Simulation summary

Crystal	System	Functional	Remark	Result
PH3 on fluorinated rutile SnO2(110) (4.7 terminal F and 4.7 bridging F per nm²)	0.78 intact molecules per nm²	RPBE-D3//r2SCAN+rVV10	not checked against measurements; depends on the slab's thickness; at best metastable, as a reacted form is lower in r2SCAN+rVV10	adsorption energy (negative if bound) -0.38 eV
AsH3 adsorbed on bare amorphous InGaZnO4	coverage 0.86 per nm², intact	HSE06-D3//r2SCAN+rVV10	not checked against measurements; one small patch, and a learned potential made the glass	adsorption energy (negative if bound) -1.06 eV
N2H4/Ru(10-15)	-	optB88-vdW//rev-vdW-DF2	the same calculation in rev-vdW-DF2 missed its lab check	adsorption energy (negative if bound) -2.00 eV; formation energy (against NH3(g) and H2(g)) -0.12 eV
NH on fluorinated monoclinic HfO2(-111) with 18.3 F/nm²	0.76 intact molecules per nm²	HSE06-D3//r2SCAN+rVV10	not checked against measurements; the surface is metastable, as it has a lower form; a bond of the surface opens	adsorption energy (negative if bound) -1.66 eV
AlMe2Cl adsorbed on chlorinated α-Al2O3(0001), with 5.1 terminal Cl and 5.1 bridging OH per nm²	0.73 intact molecules per nm²	r2SCAN+rVV10	not checked against measurements; counts from the monomer, though the vapour can be largely dimers	adsorption energy (negative if bound) -0.80 eV
H2S on the α-cristobalite SiO2(101) facet with 4.9 Si–H bonds per nm²	0.61 intact molecules per nm²	r2SCAN+rVV10	not checked against measurements	adsorption energy (negative if bound) -0.22 eV
NO adsorbed on bare cubic TaN(100), distorted	coverage 0.65 per nm², intact	RPBE	the same calculation in r2SCAN+rVV10 missed its lab check; the thin slab distorts; the surface is metastable, as it has a lower form; a bond of the surface opens	adsorption energy (negative if bound) -2.56 eV
NH2 adsorbed on bare Cu2O(111)	coverage 0.81 per nm², intact	HSE06-D3//r2SCAN+rVV10	not checked against measurements; distant slab atoms move, so it may depend on the cell's size; the surface is metastable, as it has a lower form	adsorption energy (negative if bound) -2.78 eV